Co(0001) slab carrying a complete H adlayer in the fcc hollows, reaction BuSH → SBu* + H* (by S-H scission; BuSH = butanethiol), 0.84 nm² supercell, gas pressure 10 Pa
functional: transition-state theory on r2SCAN+rVV10
remark: this method missed its lab check on sticking probabilities
Arrhenius parameter E_a for the rate constant from the adsorbed state at 250 °C: 0.75 eV
log10 A (s⁻¹), reaction from the adsorbed state, 250 °C: 11.6
log10 of the first-order rate constant for reaction of the adsorbed species, in s⁻¹, at 250 °C: 4.4
log10 of the backward rate constant (s⁻¹) at 250 °C: 12.4
base-10 logarithm of the reactive sticking coefficient, 250 °C: -7.7

wurtzite ZnO (space group No. 186), Cr interstitial defect, minimum-energy geometry along the jump path
functional: GGA-PBEsol
remark: the supercell may bias an open shell's anisotropy; not checked against measurements
lowest principal elastic dipole moment at charge +3 and E_F = E_v (positive sign: defect expands the lattice): 10.9 eV
intermediate principal double-force moment of the defect (elastic dipole, positive = expansive), charge +3, Fermi level at the top of the valence band: 17.8 eV
P_max(q = +3, E_F = E_VBM), largest eigenvalue of the elastic dipole tensor (positive = expansion): 17.8 eV

a-InGaZnO4 (cooling rate 3 K/ps), Zn atom (bonded to 4 O; 3.87 Å from the defect) at an O vacancy (charge 0; the missing O was bonded to 1 Ga and 2 Zn; nearest metals Ga at 1.4 Å, Zn at 1.8 Å, Zn at 1.9 Å, Ga at 2.9 Å and Ga at 3.0 Å)
functional: HSE06 on r2SCAN geometries
remark: such values missed their lab check; a learned potential made the glass
⁶⁷Zn NQCC (C_Q): 26.3 MHz

elementary step CHNH2* + * → CNH2* + H* on Mo3Si(110) with Si termination
functional: harmonic transition-state theory on RPBE//rev-vdW-DF2
decadic logarithm of the forward rate coefficient in s⁻¹ at 200 °C: 3.2
decadic logarithm of the forward rate coefficient in s⁻¹ at 300 °C: 5.0
decadic logarithm of the forward rate coefficient in s⁻¹ at 400 °C: 6.3
300 °C reverse rate constant per site at unit coverages, log10(k/s⁻¹): 9.9

bare Mo(110), Zn atom (in C2H5Zn; bonded to C, and to 3 Mo of the surface) of the adsorbed product of the step ZnEt2 → ZnEt* + Et*, coverage 0.89 per nm²
functional: PBEsol ΔSCF on r2SCAN+rVV10 geometries
remark: not checked against measurements; the product may have lower forms
core-level Zn 2p3/2 binding-energy shift (relative to Zn bonded to 2 C in gaseous ZnEt2, after adding the adsorbate-free surface's work function): -2.64 eV

amorphous In-Zn-O with In:Zn = 1:3, O atom (bonded to 1 In and 3 Zn; to 4 Zn without the defect; 3.60 Å from the defect) at an O vacancy (charge +2; the missing O was bonded to 1 In and 3 Zn; nearest metals In at 2.1 Å, Zn at 2.3 Å, Zn at 2.7 Å, Zn at 3.1 Å and Zn at 3.2 Å)
functional: LAK on r2SCAN geometries
remark: such values missed their lab check; a learned potential made the glass
¹⁷O QCC (C_Q): 3.54 MHz

wurtzite AlN, Ba-for-Al substitution, net charge -1 e
functional: r²SCAN
Ba off-site displacement Δr: 0.15 Å

Pca2₁ ZrO2 with 3.12% Co on cation sites, compensated by vacancies on 1.56% of O sites, at zero stress, single quasirandom Zr31CoO63 supercell without domain walls, tensor axes: 1 long axis, 3 along P (P = 0 in fluorite)
functional: LDA
remark: not checked against measurements; the gap is narrow, which makes responses unsure
e33: -1.75 C/m2
e31: -1.17 C/m2
e32: -1.82 C/m2
e15: -0.18 C/m2
e24: 0.75 C/m2